Relaxed structures from a DFT study of atomic H adsorbed on Ru(10-15) precovered with 11.8 H per nm²

They can include metastable forms and reference structures, such as a clean host or a free molecule. Learned potentials proposed many of the starting structures, and made any amorphous part.

A slab (H21Ru100), relaxed in rev-vdW-DF2 with the first 50 atoms held:
121
Lattice="14.2115 0 0 -6.4626 11.9131 0 0 0 22.5" pbc="T T F"
Ru 7.378 0.919 6
Ru 6.086 3.301 6
Ru 4.793 5.684 6
Ru 3.501 8.067 6
Ru 2.208 10.449 6
Ru 0.273 0.148 6.134
Ru -1.02 2.53 6.134
Ru -2.312 4.913 6.134
Ru -3.605 7.296 6.134
Ru -4.897 9.678 6.134
Ru 4.793 1.058 6.804
Ru 3.501 3.441 6.804
Ru 2.208 5.824 6.804
Ru 0.916 8.206 6.804
Ru -0.377 10.589 6.804
Ru 11.899 0.287 6.937
Ru 10.607 2.67 6.937
Ru 9.314 5.053 6.937
Ru 8.022 7.435 6.937
Ru 6.729 9.818 6.937
Ru 2.208 1.198 7.607
Ru 0.916 3.581 7.607
Ru -0.377 5.963 7.607
Ru -1.669 8.346 7.607
Ru -2.962 10.729 7.607
Ru 9.314 0.427 7.741
Ru 8.022 2.81 7.741
Ru 6.729 5.192 7.741
Ru 5.437 7.575 7.741
Ru 4.144 9.957 7.741
Ru -0.377 1.338 8.411
Ru -1.669 3.72 8.411
Ru -2.962 6.103 8.411
Ru -4.254 8.485 8.411
Ru -5.547 10.868 8.411
Ru 6.729 0.567 8.544
Ru 5.437 2.949 8.544
Ru 4.144 5.332 8.544
Ru 2.852 7.714 8.544
Ru 1.559 10.097 8.544
Ru 11.25 1.477 9.214
Ru 9.957 3.86 9.214
Ru 8.665 6.242 9.214
Ru 7.372 8.625 9.214
Ru 6.08 11.008 9.214
Ru 4.144 0.706 9.348
Ru 2.852 3.089 9.348
Ru 1.559 5.471 9.348
Ru 0.267 7.854 9.348
Ru -1.026 10.237 9.348
Ru 8.665 1.619 10.02
Ru 7.376 4.001 10.021
Ru 6.081 6.38 10.012
Ru 4.786 8.77 10.015
Ru 3.499 11.148 10.019
Ru 1.559 0.843 10.125
Ru 0.265 3.233 10.117
Ru -1.026 5.609 10.11
Ru -2.316 7.994 10.121
Ru -3.609 10.375 10.12
Ru 6.067 1.75 10.769
Ru 4.777 4.141 10.779
Ru 3.479 6.516 10.768
Ru 2.195 8.895 10.776
Ru 0.898 11.28 10.768
Ru 13.165 0.979 10.935
Ru 11.872 3.354 10.934
Ru 10.578 5.739 10.935
Ru 9.29 8.13 10.952
Ru 8.003 10.504 10.952
Ru 3.496 1.868 11.614
Ru 2.189 4.29 11.62
Ru 0.916 6.662 11.643
Ru -0.397 9.048 11.622
Ru -1.682 11.428 11.621
Ru 10.572 1.114 11.733
Ru 9.292 3.498 11.724
Ru 7.995 5.882 11.733
Ru 6.68 8.248 11.713
Ru 5.413 10.639 11.738
Ru 0.888 2.022 12.404
Ru -0.453 4.394 12.374
Ru -1.727 6.776 12.37
Ru -2.974 9.176 12.376
Ru -4.282 11.547 12.38
Ru 7.962 1.237 12.506
Ru 6.684 3.621 12.508
Ru 5.386 6.005 12.482
Ru 4.087 8.388 12.483
Ru 2.791 10.764 12.51
H 2.457 2.93 12.997
Ru 12.551 2.206 13.14
Ru 11.272 4.575 13.145
H -0.08 6.126 13.099
Ru 10.015 6.938 13.145
Ru 7.391 11.736 13.143
H 9.585 0.574 13.249
H 8.299 2.957 13.246
H 7.018 5.367 13.245
Ru 8.668 9.326 13.198
H 4.445 10.104 13.246
Ru 5.457 1.409 13.289
Ru 4.188 3.799 13.297
Ru 2.908 6.203 13.291
Ru 1.576 8.588 13.292
Ru 0.273 10.938 13.284
H 7.134 8.486 13.434
H 1.259 0.701 13.65
H -0.077 3.069 13.675
H -2.594 7.811 13.664
H -3.974 10.17 13.666
H 12.645 0.701 14.161
H 11.368 3.087 14.18
H 10.121 5.487 14.213
H 8.982 7.925 14.275
H 7.639 10.334 14.272
H 6.048 0.187 14.474
H 4.855 2.628 14.482
H 3.67 5.063 14.468
H 2.32 7.437 14.464
H 0.894 9.752 14.489

A slab (H21Ru100), relaxed in rev-vdW-DF2 with the first 50 atoms held:
121
Lattice="14.2115 0 0 -6.4626 11.9131 0 0 0 22.5" pbc="T T F"
Ru 7.378 0.919 6
Ru 6.086 3.301 6
Ru 4.793 5.684 6
Ru 3.501 8.067 6
Ru 2.208 10.449 6
Ru 0.273 0.148 6.134
Ru -1.02 2.53 6.134
Ru -2.312 4.913 6.134
Ru -3.605 7.296 6.134
Ru -4.897 9.678 6.134
Ru 4.793 1.058 6.804
Ru 3.501 3.441 6.804
Ru 2.208 5.824 6.804
Ru 0.916 8.206 6.804
Ru -0.377 10.589 6.804
Ru 11.899 0.287 6.937
Ru 10.607 2.67 6.937
Ru 9.314 5.053 6.937
Ru 8.022 7.435 6.937
Ru 6.729 9.818 6.937
Ru 2.208 1.198 7.607
Ru 0.916 3.581 7.607
Ru -0.377 5.963 7.607
Ru -1.669 8.346 7.607
Ru -2.962 10.729 7.607
Ru 9.314 0.427 7.741
Ru 8.022 2.81 7.741
Ru 6.729 5.192 7.741
Ru 5.437 7.575 7.741
Ru 4.144 9.957 7.741
Ru -0.377 1.338 8.411
Ru -1.669 3.72 8.411
Ru -2.962 6.103 8.411
Ru -4.254 8.485 8.411
Ru -5.547 10.868 8.411
Ru 6.729 0.567 8.544
Ru 5.437 2.949 8.544
Ru 4.144 5.332 8.544
Ru 2.852 7.714 8.544
Ru 1.559 10.097 8.544
Ru 11.25 1.477 9.214
Ru 9.957 3.86 9.214
Ru 8.665 6.242 9.214
Ru 7.372 8.625 9.214
Ru 6.08 11.008 9.214
Ru 4.144 0.706 9.348
Ru 2.852 3.089 9.348
Ru 1.559 5.471 9.348
Ru 0.267 7.854 9.348
Ru -1.026 10.237 9.348
Ru 8.668 1.619 10.013
Ru 7.374 4.002 10.015
Ru 6.081 6.382 10.017
Ru 4.791 8.767 10.015
Ru 3.497 11.151 10.014
Ru 1.56 0.845 10.119
Ru 0.267 3.227 10.12
Ru -1.027 5.613 10.116
Ru -2.322 7.988 10.109
Ru -3.613 10.369 10.113
Ru 6.07 1.753 10.809
Ru 4.783 4.136 10.799
Ru 3.489 6.52 10.801
Ru 2.196 8.905 10.801
Ru 0.9 11.28 10.813
Ru 13.173 0.981 10.947
Ru 11.881 3.36 10.947
Ru 10.584 5.738 10.938
Ru 9.288 8.127 10.938
Ru 8.003 10.511 10.948
Ru 3.466 1.883 11.615
Ru 2.176 4.266 11.616
Ru 0.887 6.647 11.616
Ru -0.403 9.036 11.631
Ru -1.72 11.408 11.607
Ru 10.589 1.121 11.723
Ru 9.29 3.5 11.723
Ru 8.005 5.883 11.717
Ru 6.706 8.259 11.722
Ru 5.417 10.648 11.726
Ru 0.888 2.025 12.375
Ru -0.397 4.412 12.373
Ru -1.727 6.771 12.372
Ru -3.032 9.141 12.369
Ru -4.298 11.555 12.372
Ru 7.997 1.253 12.534
Ru 6.711 3.65 12.525
Ru 5.403 6.015 12.53
Ru 4.112 8.399 12.526
Ru 2.844 10.788 12.525
Ru 11.268 4.588 13.146
Ru 9.976 6.952 13.149
H -1.358 8.503 13.105
Ru 8.689 9.323 13.146
H 9.649 0.606 13.241
Ru 12.564 2.193 13.151
H 8.348 2.994 13.242
Ru 4.146 3.787 13.236
H 7.047 5.375 13.244
Ru 2.853 6.174 13.242
H 5.758 7.75 13.24
Ru 1.583 8.557 13.247
H 4.476 10.13 13.248
Ru 7.385 11.721 13.151
Ru 5.439 1.444 13.277
Ru 0.307 10.944 13.289
H -1.484 11.535 13.431
H 1.27 0.676 13.643
H -0.026 3.077 13.64
H -1.349 5.46 13.666
H -3.932 10.168 13.668
H 6.969 0.705 14.096
H 5.634 3.051 14.112
H 4.265 5.397 14.134
H 2.987 7.781 14.147
H 1.756 10.217 14.112
H 12.644 0.697 14.172
H 11.372 3.088 14.172
H 10.116 5.483 14.209
H 8.805 7.856 14.199
H 7.483 10.226 14.165

A slab (H21Ru100), relaxed in rev-vdW-DF2 with the first 50 atoms held:
121
Lattice="14.2115 0 0 -6.4626 11.9131 0 0 0 22.5" pbc="T T F"
Ru 7.378 0.919 6
Ru 6.086 3.301 6
Ru 4.793 5.684 6
Ru 3.501 8.067 6
Ru 2.208 10.449 6
Ru 0.273 0.148 6.134
Ru -1.02 2.53 6.134
Ru -2.312 4.913 6.134
Ru -3.605 7.296 6.134
Ru -4.897 9.678 6.134
Ru 4.793 1.058 6.804
Ru 3.501 3.441 6.804
Ru 2.208 5.824 6.804
Ru 0.916 8.206 6.804
Ru -0.377 10.589 6.804
Ru 11.899 0.287 6.937
Ru 10.607 2.67 6.937
Ru 9.314 5.053 6.937
Ru 8.022 7.435 6.937
Ru 6.729 9.818 6.937
Ru 2.208 1.198 7.607
Ru 0.916 3.581 7.607
Ru -0.377 5.963 7.607
Ru -1.669 8.346 7.607
Ru -2.962 10.729 7.607
Ru 9.314 0.427 7.741
Ru 8.022 2.81 7.741
Ru 6.729 5.192 7.741
Ru 5.437 7.575 7.741
Ru 4.144 9.957 7.741
Ru -0.377 1.338 8.411
Ru -1.669 3.72 8.411
Ru -2.962 6.103 8.411
Ru -4.254 8.485 8.411
Ru -5.547 10.868 8.411
Ru 6.729 0.567 8.544
Ru 5.437 2.949 8.544
Ru 4.144 5.332 8.544
Ru 2.852 7.714 8.544
Ru 1.559 10.097 8.544
Ru 11.25 1.477 9.214
Ru 9.957 3.86 9.214
Ru 8.665 6.242 9.214
Ru 7.372 8.625 9.214
Ru 6.08 11.008 9.214
Ru 4.144 0.706 9.348
Ru 2.852 3.089 9.348
Ru 1.559 5.471 9.348
Ru 0.267 7.854 9.348
Ru -1.026 10.237 9.348
Ru 8.667 1.615 10.019
Ru 7.375 4.002 10.018
Ru 6.082 6.385 10.02
Ru 4.788 8.765 10.017
Ru 3.495 11.149 10.019
Ru 1.558 0.849 10.119
Ru 0.266 3.228 10.111
Ru -1.019 5.608 10.117
Ru -2.313 7.994 10.12
Ru -3.611 10.378 10.122
Ru 6.068 1.751 10.773
Ru 4.773 4.133 10.769
Ru 3.481 6.515 10.769
Ru 2.19 8.898 10.767
Ru 0.897 11.28 10.767
Ru 13.165 0.972 10.935
Ru 11.871 3.361 10.939
Ru 10.586 5.745 10.947
Ru 9.294 8.127 10.946
Ru 7.999 10.507 10.94
Ru 3.483 1.906 11.616
Ru 2.209 4.282 11.639
Ru 0.901 6.664 11.623
Ru -0.39 9.045 11.622
Ru -1.672 11.405 11.616
Ru 10.585 1.117 11.723
Ru 9.293 3.494 11.729
Ru 7.999 5.879 11.732
Ru 6.703 8.265 11.732
Ru 5.403 10.645 11.731
Ru 0.839 2.011 12.378
Ru -0.434 4.393 12.374
Ru -1.689 6.794 12.376
Ru -2.994 9.157 12.378
Ru -4.282 11.553 12.409
Ru 7.977 1.24 12.505
Ru 6.682 3.628 12.505
Ru 5.385 6.006 12.507
Ru 4.085 8.383 12.508
Ru 2.79 10.767 12.508
H 3.759 0.524 12.998
Ru 12.564 2.193 13.146
H 1.213 3.744 13.099
Ru 11.287 4.565 13.143
Ru 9.978 6.955 13.147
Ru 8.68 9.328 13.143
Ru 7.379 11.737 13.139
H 9.593 0.573 13.243
H 8.301 2.961 13.245
H 7.013 5.351 13.245
H 5.713 7.728 13.244
H 4.413 10.107 13.245
Ru 5.475 1.424 13.298
Ru 4.184 3.811 13.296
Ru 2.871 6.2 13.292
Ru 1.566 8.557 13.285
Ru 0.289 10.938 13.289
H -2.601 7.826 13.649
H 1.219 0.681 13.677
H -1.32 5.425 13.668
H -3.926 10.221 13.653
H 8.743 7.817 14.149
H 7.461 10.218 14.141
H 12.659 0.705 14.183
H 11.394 3.1 14.196
H 10.068 5.454 14.156
H 6.155 0.25 14.478
H 4.889 2.643 14.483
H 3.562 5.025 14.475
H 2.179 7.364 14.484
H 0.883 9.722 14.477

A slab (H21Ru100), relaxed in rev-vdW-DF2 with the first 50 atoms held:
121
Lattice="14.2115 0 0 -6.4626 11.9131 0 0 0 22.5" pbc="T T F"
Ru 7.378 0.919 6
Ru 6.086 3.301 6
Ru 4.793 5.684 6
Ru 3.501 8.067 6
Ru 2.208 10.449 6
Ru 0.273 0.148 6.134
Ru -1.02 2.53 6.134
Ru -2.312 4.913 6.134
Ru -3.605 7.296 6.134
Ru -4.897 9.678 6.134
Ru 4.793 1.058 6.804
Ru 3.501 3.441 6.804
Ru 2.208 5.824 6.804
Ru 0.916 8.206 6.804
Ru -0.377 10.589 6.804
Ru 11.899 0.287 6.937
Ru 10.607 2.67 6.937
Ru 9.314 5.053 6.937
Ru 8.022 7.435 6.937
Ru 6.729 9.818 6.937
Ru 2.208 1.198 7.607
Ru 0.916 3.581 7.607
Ru -0.377 5.963 7.607
Ru -1.669 8.346 7.607
Ru -2.962 10.729 7.607
Ru 9.314 0.427 7.741
Ru 8.022 2.81 7.741
Ru 6.729 5.192 7.741
Ru 5.437 7.575 7.741
Ru 4.144 9.957 7.741
Ru -0.377 1.338 8.411
Ru -1.669 3.72 8.411
Ru -2.962 6.103 8.411
Ru -4.254 8.485 8.411
Ru -5.547 10.868 8.411
Ru 6.729 0.567 8.544
Ru 5.437 2.949 8.544
Ru 4.144 5.332 8.544
Ru 2.852 7.714 8.544
Ru 1.559 10.097 8.544
Ru 11.25 1.477 9.214
Ru 9.957 3.86 9.214
Ru 8.665 6.242 9.214
Ru 7.372 8.625 9.214
Ru 6.08 11.008 9.214
Ru 4.144 0.706 9.348
Ru 2.852 3.089 9.348
Ru 1.559 5.471 9.348
Ru 0.267 7.854 9.348
Ru -1.026 10.237 9.348
Ru 8.669 1.618 10.018
Ru 7.371 4.007 10.019
Ru 6.079 6.376 10.02
Ru 4.786 8.768 10.018
Ru 3.499 11.147 10.018
Ru 1.564 0.841 10.119
Ru 0.266 3.232 10.114
Ru -1.024 5.616 10.115
Ru -2.323 7.99 10.108
Ru -3.606 10.373 10.119
Ru 6.074 1.75 10.783
Ru 4.775 4.132 10.763
Ru 3.484 6.519 10.781
Ru 2.192 8.899 10.806
Ru 0.902 11.283 10.81
Ru 13.168 0.979 10.946
Ru 10.582 5.733 10.941
Ru 11.881 3.359 10.95
Ru 9.289 8.131 10.956
Ru 8.004 10.507 10.959
Ru 3.476 1.893 11.609
Ru 2.183 4.266 11.611
Ru 0.892 6.639 11.619
Ru -0.434 9.02 11.611
Ru -1.699 11.43 11.616
Ru 10.586 1.118 11.726
Ru 9.283 3.503 11.725
Ru 8.01 5.878 11.718
Ru 6.698 8.251 11.735
Ru 5.419 10.649 11.732
Ru -1.744 6.782 12.345
Ru -2.979 9.147 12.341
Ru 0.887 2.027 12.364
Ru -0.394 4.412 12.376
Ru -4.26 11.586 12.373
Ru 7.983 1.269 12.532
Ru 6.669 3.634 12.505
Ru 5.371 5.968 12.513
Ru 4.1 8.383 12.535
Ru 2.823 10.78 12.539
Ru 10.034 6.968 13.15
H 9.632 0.61 13.235
Ru 12.569 2.192 13.15
H 8.313 2.993 13.246
Ru 11.274 4.591 13.15
H 5.674 7.675 13.219
Ru 8.749 9.354 13.204
H 4.483 10.113 13.242
Ru 7.411 11.751 13.152
Ru 5.431 1.415 13.253
Ru 4.137 3.785 13.276
H 6.997 5.355 13.252
Ru 2.847 6.156 13.255
Ru 1.574 8.534 13.275
Ru 0.261 10.971 13.279
H 7.275 8.497 13.434
H -0.227 9.134 13.434
H 1.292 0.699 13.644
H -0.026 3.089 13.639
H -1.344 5.458 13.651
H -3.922 10.195 13.675
H 6.932 0.674 14.113
H 3.043 7.831 14.11
H 1.779 10.219 14.087
H 12.657 0.698 14.177
H 11.369 3.088 14.164
H 10.137 5.503 14.218
H 9.107 8.015 14.331
H 7.699 10.341 14.271
H 4.796 2.618 14.46
H 3.454 4.94 14.462
